First-principles data

Within py-sc-fermi, on r2SCAN's energies with HSE06's band edges, PmAg<sub>3</sub>Te<sub>3</sub> [R-3] is found to have a log10 of the dissolved donor atoms per cm³ of 20.2.

Within py-sc-fermi, on r2SCAN's energies with HSE06's band edges, Sr<sub>3</sub>W<sub>2</sub>O<sub>9</sub> [C2/c] (remark: or more) is found to have a log10 of the dissolved donor atoms per cm³ of 20.9.